Computed values

O vacancy with added Se near the amorphous SiO2/amorphous InGaZnO4 interface, distance from interface 1 into the amorphous InGaZnO4: 1.3 Å by HISS (remark: one site in one model; the glass itself may hold the carrier; includes a wider rearrangement of the stack; the same calculation in HSE06 missed its lab check) → trap energy E_T − E_V for the +2/0 transition, with respect to the a-InGaZnO4 valence band 2.60 eV
O vacancy with 2 Al substituting for 2 neighboring Hf near the a-HfO2/a-InGaZnO4 interface, distance from interface 1 into the amorphous HfO2: 5.7 Å by HSE (remark: one site in one model; a metastable level; the defect moves or rebonds away from this site; includes a wider rearrangement of the stack; this method missed its lab check) → trap energy E_T − E_V for the +2/+1 transition, with respect to the a-InGaZnO4 valence band 2.24 eV
interstitial O near the interface of amorphous Al2O3 on amorphous InGaZnO4, 4.4 Å into the amorphous InGaZnO4 from interface 1, bonded to 2 O at charge +2, bonded to 2 Ga + 1 Zn at charge -2 by HSE (remark: one site in one model; the glass itself may hold the carrier; includes a wider rearrangement of the stack; the defect moves or rebonds away from this site; not converged with the cell's size; this method missed its lab check) → trap energy E_T − E_V for the 0/-2 transition, with respect to the a-InGaZnO4 valence band 1.72 eV, CTL (0/-2) depth below the a-InGaZnO4 CBM 0.90 eV, trap energy E_T − E_V for the 0/-2 transition, with respect to the a-Al2O3 valence band 1.31 eV, CTL (0/-2) depth below the a-Al2O3 CBM 4.13 eV